Simulation summary

crystal	space group	case	method	mean NN distance [Å]	film thickness t from the outermost nuclear positions [Å]	minimum atomic pair distance r_min [Å]
Ga2Al2N3As	Cm	(010)-oriented surface, 5.1 Å thick	PBE	1.942	4.664	1.806